DFT results

1. H-capped silicon (100)-(2×1) surface, one H on each atom of the dimers, reaction SiH4 → SiH3* + H* (opening one of the surface's Si-Si bonds), 1.18 nm² periodic slab model: r²SCAN+rVV10 (remark: this method missed its lab check on barriers) barrier height measured from the adsorbed state 2.35 eV, transition-state energy referenced to the reactants at infinite separation 2.16 eV
2. α-cristobalite SiO2(101) with 4.9 single silanols per nm², reaction O-H* + TiI4 → O-TiI3* + HI (first ligand exchange), 1.63 nm² cell: HSE06-D3(BJ)//r²SCAN+rVV10 (remark: r2SCAN+rVV10 missed its lab check on barriers) intrinsic activation energy (adsorbed state to transition state) 0.71 eV, E(TS) − E(separated reactants) -0.30 eV, reverse energy barrier from the product state before desorption 0.78 eV, effective barrier with desorption included (largest climb from any state to a later one along the reaction path) 0.71 eV
3. otherwise H-terminated Si(001)-(2×1), reaction SiH3* → SiH* + H2(g) (elimination from an adsorbed fragment; the group's H leaves with one of its own H atoms) at the two atoms of one dimer (Ge-SiH3 and Ge-H), 2.36 nm² simulation cell: ωB97M-V//r²SCAN+rVV10 with a CCSD(T) cluster correction (remark: not checked against measurements) activation energy 2.33 eV